Task: estimate the HSE06 result for Sr3Tm2S6 (R-3c) (remark: 4f moments left out).
Answer: net spin moment 0.00 Bohr magnetons per atom

Q: What does r²SCAN+U give for Cs2CrF4 (Immm)?
A: The net spin moment is 0.00 Bohr magnetons per atom.

Task: estimate the PBE result for U4Al2C3 (P4/mmm).
Answer: net spin moment 0.00 Bohr magnetons per atom

Task: estimate the r²SCAN+rVV10 result for Rb2NbCl6 (I4/mmm).
Answer: net spin moment 0.00 Bohr magnetons per atom

Q: What does r2SCAN give for Mg3AlN3 (P2/m)?
A: The net spin moment is 0.00 Bohr magnetons per atom.

Task: estimate the r²SCAN+U result for CeU2O6 (P-1) (remark: the magnetic order is undecided).
Answer: net spin moment 0.00 Bohr magnetons per atom

Q: What does r²SCAN+U give for Ag3Ti2F14 (P-1)?
A: The net spin moment is 0.05 Bohr magnetons per atom.

Task: estimate the r²SCAN+rVV10 result for BaNiGe (Pnma).
Answer: net spin moment 0.00 Bohr magnetons per atom